DFT results

BaBiSe₃ (C2/m, #12) was studied in PET-OMat-S (machine-learned potential), where its K0 equals 22 GPa.

Within DFT (PBEsol), ReFePt (P3m1, #156) (remark: not the ground state) is found to have a K0 of 247 GPa.

Within DFT (PBEsol), Rb₂KAt₃ (P3̄m1, #164) is found to have a K0 of 10 GPa.

Experimentally, PbMoO4 (I41/a) has a bulk modulus of 64 GPa (scheelite type, 298 K, K' fixed at 4). Within PET-OMAD-S (machine-learned potential), wulfenite (lead molybdate) (I4₁/a, #88) is found to have a K0 of 70 GPa.

Within DFT (PBEsol), Li₄CuNI₂ (Immm, #71) is found to have a K0 of 33 GPa.

RbNa₂YCl₆ (R3, #146) was studied in r2SCAN meta-GGA, where its K0 equals 18 GPa.

NbHfTaC3 (Imm2) was studied in DFT (PBEsol), where its K0 equals 305 GPa.

Sr₃In₂As₄ (C2/m, #12) was studied in PET-OMat-S (machine-learned potential), where its K0 equals 33 GPa.

TlMgBiBr6 (P312) was studied in DFT-LDA, where its K0 equals 22 GPa.

Within PET-MAD-S 1.6 (machine-learned potential), RbCdIrI₃BrCl₂ (P1, #1) is found to have a K0 of 15 GPa.

Within PET-OMAD-S (machine-learned potential), ordered AgInSe₀.₅Te₁.₅ (C2, #5) is found to have a K0 of 43 GPa.

Within MACE-MPA-0 (machine-learned potential), Pt₃Pd₃Ge₂Si (Amm2, #38) is found to have a K0 of 189 GPa.

ordered LiBa₀.₅Ca₀.₅Bi (P3̄m1, #164) was studied in PET-OMat-S (machine-learned potential), where its K0 equals 29 GPa.

MgZr₂Rh (P4mm, #99) was studied in DFT (PBEsol), where its K0 equals 99 GPa.

ordered Sc₀.₂In₀.₆Ga₀.₂N (R3m, #160) was studied in PET-MAD-S 1.6 (machine-learned potential), where its K0 equals 144 GPa.

Ti₂MoGa (Fm3̄m, #225) was studied in PET-OMAD-S (machine-learned potential), where its K0 equals 155 GPa.

Cs₂KYNb₂O₈ (P3m1, #156) was studied in DFT (PBEsol), where its K0 equals 43 GPa.

Within DFT (PBEsol), FeCoAl₂ (Fm3̄m, #225) (at 5 GPa) is found to have a K0 of 216 GPa.

MgPdO3 (R-3) was studied in DFT (PBEsol), where its K0 equals 170 GPa.

Within DFT (PBEsol), Pb4S3Se (C2/m) is found to have a K0 of 58 GPa.

Zn₆GeO₈ (Fm3̄m, #225) was studied in rigid-ion Morse (force field), where its K0 equals 163 GPa.

Within DFT (PBEsol), Ba₂Ag₂SO₃ (Fmmm, #69) is found to have a K0 of 78 GPa.

Within r2SCAN meta-GGA, ZrAl₃ (zirconium trialuminide) (R3̄m, #166) is found to have a K0 of 112 GPa.

Within HSE06 hybrid DFT, IrGaO4 (I41md) is found to have a K0 of 256 GPa.

Within rVV10, VTi₂S₃Se₃ (P3m1, #156) is found to have a K0 of 40 GPa.

Within PET-OMat-S (machine-learned potential), Ta₄CrRu₃N₄ (I4mm, #107) is found to have a K0 of 274 GPa.

Within PET-MAD-S 1.6 (machine-learned potential), AgAu₅Zn₂ (I4/mmm, #139) is found to have a K0 of 108 GPa.

Within GFN1-xTB (tight binding), W₃S₅Se (P3m1, #156) (remark: doubtful: it relaxed to a cell whose proportions differ from the given one's by over 8%) is found to have a K0 of 61 GPa.

Within SevenNet-l3i5 (machine-learned potential), LaGd₂Pb₉ (P3̄m1, #164) is found to have a K0 of 45 GPa.

AuAgPb₄ (P4/mmm, #123) was studied in PET-OMAD-S (machine-learned potential), where its K0 equals 48 GPa.

Within SG4, Pd₂PtAl (P4/mmm, #123) is found to have a K0 of 211 GPa.

Within DFT (PBEsol), ordered AgGa₀.₅In₀.₅S₂ (I4̄, #82) is found to have a K0 of 68 GPa.